First-principles data

compound; method; remark; upper bound on log10(k∞/s⁻¹) at 200 °C; upper bound on log10(k∞/s⁻¹) at 300 °C; upper bound on log10(k∞/s⁻¹) at 400 °C
gas-phase reaction Cr(CO)5(PF3) → Cr(CO)5 + PF3; a collision-limit estimate on ωB97M-V//PBE0-D3(BJ); not checked against measurements; 1.2; 4.4; 6.5
the gas-phase reaction Ga(OAc)3 → Ga(OAc)2 + OAc; a collision-limit estimate on ωB97M-V//PBE0-D3(BJ); not checked against measurements; -29.3; -20.6; -14.4